Calculated properties

Within PBEsol, tetragonal Mn2Rh2Co2AlGa [P-4m2] (1/1 superlattice) is found to have a calculated density of 8.950 g cm⁻³, a mean NN distance of 2.514 angstrom, a length of lattice vector a of 4.112 angstrom, a lattice parameter c of 5.820 angstrom, a mean nearest-neighbour (NN) distance of gallium for a coordination number of 8 of 2.524 angstrom and a mean nearest-neighbour (NN) distance of aluminum for a coordination number of 8 of 2.513 angstrom.
Within optB88-vdW, trigonal Y2H2ClI3 [P3m1] is found to have an electron band mass of 1.03 mₑ.
orthorhombic intermetallic Mo4Co2CuNi [Pmm2] (2/2 superlattice) was studied in r2SCAN+rVV10, where its ΔE_f equals 0.15 eV/atom.
Li2SiS3 [Cc] was studied in LDA, where its electron band mass equals 0.47 mₑ.